adsorbate-free Al(111), surface Al atom (bonded to 9 Al, and to N of the adsorbate; 0.1 Å above the adsorbate-free surface's top heavy atom; one of 3 alike) beside adsorbed atomic N, 0.91 nm⁻² coverage / PBEsol ΔSCF on r²SCAN+rVV10 geometries (remark: its lab check passed, but had no case like this) / Al 2p3/2 XPS peak position on a Fermi-referenced binding-energy scale calibrated with one measured line: 72.75 eV / Al 2p3/2 binding energy shift relative to the substrate peak: 0.11 eV
amorphous Al2O3 with 7.2 OH per nm², surface Al atom (bonded to 5 O, and to I of the adsorbate; 2.0 Å below the adsorbate-free surface's top heavy atom) beside intact adsorbed HfI4, coverage 0.90 per nm² / PBEsol ΔSCF on r²SCAN+rVV10 geometries (remark: its lab check passed, but had no case like this; one small patch, and a learned potential made the glass; the surface is metastable, as it has a lower form; its calibration, in a metal, may not carry over; a bond of the surface opens) / aluminum 2p3/2 ionisation energy referred to the adsorbate-free surface's vacuum level after calibration against a single measured line: 79.28 eV
amorphous SiO2 with a surface OH density of 4.1 nm⁻², Al atom (bonded to C and 2 Cl, and to O of the surface) of intact adsorbed AlMeCl2, 0.69 nm⁻² coverage / PBEsol ΔSCF on r²SCAN+rVV10 geometries (remark: its lab check passed, but had no case like this; one small patch, and a learned potential made the glass; the surface is metastable, as it has a lower form; its calibration, in a metal, may not carry over) / aluminum 2p3/2 ionisation energy referred to the adsorbate-free surface's vacuum level after calibration against a single measured line: 80.01 eV
bare, unpassivated NiSi(010) (space group No. 62, Pnma setting, b shortest), Al atom (bonded to 3 Cl, and to Si of the surface) of intact adsorbed AlCl3, 0.89 nm⁻² coverage / RPBE ΔSCF on r²SCAN+rVV10 geometries (remark: its lab check passed, but had no case like this; the thin slab distorts; the surface is metastable, as it has a lower form; its calibration, in a metal, may not carry over) / Al 2p3/2 XPS peak position on a Fermi-referenced binding-energy scale calibrated with one measured line: 74.07 eV
pristine RuAl(110), Al atom (bonded to 3 N, and to 2 Ru and Al of the surface) of intact adsorbed Al(NMe2)3, 1.00 nm⁻² coverage / PBEsol ΔSCF on r²SCAN+rVV10 geometries (remark: its lab check passed, but had no case like this; its calibration, in a metal, may not carry over) / Al 2p3/2 XPS peak position on a Fermi-referenced binding-energy scale calibrated with one measured line: 73.25 eV
pristine NiAl(110), surface Al atom (bonded to 6 Ni and 2 Al, and to 2 F of the adsorbate; 0.2 Å above the adsorbate-free surface's top heavy atom) beside reacted XeF2 (split into Xe (with no bond to the surface) and 2 × F (on Al)), 1.08 nm⁻² coverage / PBEsol ΔSCF on r²SCAN+rVV10 geometries (remark: its lab check passed, but had no case like this; its calibration, in a metal, may not carry over; other products may be lower) / Al 2p3/2 XPS peak position on a Fermi-referenced binding-energy scale calibrated with one measured line: 73.55 eV
bare Ir(111), Al atom (bonded to 2 C, and to 3 Ir of the surface) of intact adsorbed AlEt3, coverage 0.98 per nm² / r²SCAN ΔSCF on r²SCAN+rVV10 geometries (remark: its lab check passed, but had no case like this; partly dissociated, with a bond stretched by over 18%; its calibration, in a metal, may not carry over) / Al 2p3/2 XPS peak position on a Fermi-referenced binding-energy scale calibrated with one measured line: 72.83 eV
amorphous InGaZnO4 with a surface OH density of 6.9 nm⁻², Al atom (in AlClHO; bonded to O and Cl, and to 2 O of the surface) of the adsorbed product of the step O-AlMeCl* + H2O → O-AlCl(OH)* + CH4 (earlier: AlMe2Cl monomer binds at O-H and loses Me as CH4), 0.86 nm⁻² coverage / r²SCAN ΔSCF on r²SCAN+rVV10 geometries (remark: its lab check passed, but had no case like this; one small patch, and a learned potential made the glass; the surface is metastable, as it has a lower form; its calibration, in a metal, may not carry over; the product may have lower forms) / aluminum 2p3/2 ionisation energy referred to the adsorbate-free surface's vacuum level after calibration against a single measured line: 79.24 eV
AlN(10-10), with one NH2 on each top Al and one H on each top N, surface Al atom (bonded to 4 N; 1.7 Å below the surface's top heavy atom; one of 6 alike) / PBEsol ΔSCF on r²SCAN+rVV10 geometries (remark: its lab check passed, but had no case like this; its calibration, in a metal, may not carry over) / aluminum 2p3/2 ionisation energy referred to the vacuum level and calibrated against one measured line: 77.24 eV
bare cubic TaN(100), distorted, Al atom (bonded to 3 C, and to N of the surface) of intact adsorbed AlMe3, coverage 0.65 per nm² / r²SCAN ΔSCF on r²SCAN+rVV10 geometries (remark: its lab check passed, but had no case like this; the thin slab distorts; the surface is metastable, as it has a lower form; the slab is probably too thin, so it may be 0.4 eV off; its calibration, in a metal, may not carry over) / Al 2p3/2 XPS peak position on a Fermi-referenced binding-energy scale calibrated with one measured line: 73.90 eV
adsorbate-free Mo(110), Al atom (in AlCl; bonded to Cl, and to 4 Mo of the surface) of reacted AlCl3 (split into AlCl (on Mo) and 2 × Cl (on Mo)), 0.89 nm⁻² coverage / PBEsol ΔSCF on r²SCAN+rVV10 geometries (remark: its lab check passed, but had no case like this; its calibration, in a metal, may not carry over; other products may be lower) / Al 2p3/2 XPS peak position on a Fermi-referenced binding-energy scale calibrated with one measured line: 72.59 eV
adsorbate-free Ru(0001), Al atom (in CH3Al; bonded to C, and to 3 Ru of the surface) of reacted AlMe2Cl (split into CH3Al (on Ru), CH3 (on Ru) and Cl (on Ru)), 0.99 nm⁻² coverage / r²SCAN ΔSCF on r²SCAN+rVV10 geometries (remark: its lab check passed, but had no case like this; its calibration, in a metal, may not carry over; other products may be lower) / Al 2p3/2 XPS peak position on a Fermi-referenced binding-energy scale calibrated with one measured line: 72.16 eV